First-principles data

Within DFT (r2SCAN), tetragonal TiNiPd intermetallic (space group P4/nmm, No. 129) is found to have a volume of 13.8 Å³ per atom.
Within DFT (r2SCAN), orthorhombic HfTi₂Si₆ (hafnium titanium silicide) (space group Cmcm, No. 63) is found to have a volume of 14.9 Å³ per atom.
monoclinic potassium dihydrogen orthovanadate (space group P2₁, No. 4) was studied in DFT (r2SCAN), where its volume equals 13.6 Å³ per atom.
Within r2SCAN+rVV10, trigonal Y₄CaSi₃O₁₃ (space group P3̄, No. 147) is found to have a volume of 12.1 Å³ per atom.